Simulation summary

Crystal; Space group; Functional; Energy of mixing ΔE_mix (reference states: Na4Ag2SbBi and K4Ag2SbBi, both in space group Amm2) [meV atom⁻¹]
K2Na2Ag2SbBi; Pm, monoclinic; hybrid DFT (HSE06); 28.48